Computed values

Compound, Space group, System, Functional, Result
tetragonal HgTlF, No. 99, -, r2SCAN with spin-orbit coupling, energy gap from the r2SCAN meta-GGA with spin-orbit interaction 0.52 eV
2H-TaLiSe2, -, -, r²SCAN, volumetric mass density 7.97 g/cm^3; signed distance to the hull of all other phases (positive above) -7 meV atom⁻¹; cohesive energy 4.80 eV atom⁻¹
hexagonal Ir3LuB2, No. 191, -, r²SCAN, cell volume per atom 13 Å^3/atom
orthorhombic AgPt3Zr2Sb3, No. 44, -, r2SCAN+rVV10, cell volume per atom 21 Å^3/atom
NaSr2SbO, P4/mmm, -, "r2SCAN, averaged at 300 K", average hole effective mass 0.21 m₀
hexagonal CuYbSb, No. 194, -, r²SCAN, "phonon-limited resistivity at 300 K along the most conductive direction (r2SCAN) 18.17 micro-ohm cm; maximum-to-minimum directional resistivity ratio from the r²SCAN functional 5.31; phonon contribution to the resistivity at 77 K (Ziman formula, r2SCAN meta-GGA) 5.19 micro-ohm cm; r2SCAN relative temperature coefficient of the electron-phonon resistivity, d(ln ρ)/dT, at 300 K 0.345 % per K"
orthorhombic ErSCl, No. 59, temperature: 300, "Boltzmann equation in PET-OMat, on a structure that the potential relaxed and DFT didn't", "directionally averaged lattice contribution to the thermal conductivity at 300 K (MLFF + BTE) 6.15 W/(m K); highest principal lattice thermal conductivity at 300 K from the Peierls–Boltzmann equation with a machine-learned force field 10.47 W/(m K); lattice thermal conductivity along the least conductive direction at 300 K (BTE, machine-learned potential) 0.62 W/(m K); lattice thermal conductivity anisotropy ratio κ_max/κ_min at 300 K (BTE, machine-learned potential) 16.99; mean phonon thermal conductivity κph at 300 K for isotopically pure material (Boltzmann transport, machine-learned force field) 6.22 W/(m K); average phonon broadening relative to mode frequency at 300 K from the BTE with a machine-learning force field 2.0 %"
trigonal boron monosulfide (BS), No. 164, -, r2SCAN+rVV10, cell volume per atom 14 Å^3/atom